Simulation summary

- Nb, Zr_Nb defect, 1/32 substitution: PET-OMat-S (machine-learned potential) substitution energy 0.3 eV
- cubic MoSi [P213]: SCAN density of states within about 0.4 eV of the Fermi level 0.600 states/eV per atom
- tetragonal TiHf2N3 [I4/mmm]: SevenNet-0 (machine-learned potential) volume 11 Å³/atom
- tetragonal ZnMgO2 [P-4m2]: rigid-ion Morse (force field) volume 12 Å³/atom
- Au, v_Au^{0} defect, 27-atom supercell, elemental reference states: EAM (force field) formation energy 1.1 eV; vs experiment: Au (fcc, Fm-3m): vacancy formation energy 0.95 eV
- skutterudite CoSb3, v_Sb^{0} defect, cell size N_atoms = 32: GGA-PBE net spin moment of the cell 1 μB, largest spin moment on one atom 0.428 μB
- rhombohedral Ga4PtRhLi2 [R-3m], +2% in-plane biaxial strain, (0001)-oriented (pseudocubic {111}): vdW-DF-C09 density of states within about 0.4 eV of the Fermi level 0.327 states/eV per atom
- tetragonal TiCuLi2NaSe4 [P-42m]: GGA-PBE mean electronic relative permittivity 4.728, long-wavelength refractive index (mean over directions) 2.174
- InS, Ge_In defect in a sheet, 5.56% Ge-doped: GGA-PBEsol height between the outermost atoms 5.171 Å, mean distance from the doped site to its 4 nearest neighbours 2.491 Å, change in area per atom 0.095 %
- Cd2SeTe [P3m1]: DFT-LDA volume 30 Å³/atom
- Mg4STe3 [P3m1], Bi substituting for Te (site 2 of 3), 1 in 12: WC (remark: doubtful: the moment doesn't fit the electron count, so bands are partly filled on this k-mesh) net spin moment of the cell 0.672 μB, largest spin moment on one atom 0.158 μB
- monoclinic Zr2Hf3N5 [C2/m], v_N^{0} defect (next to 3 Hf and 3 Zr), cell size N_atoms = 30: GGA-PBE density of states within about 0.4 eV of the Fermi level 0.344 states/eV per atom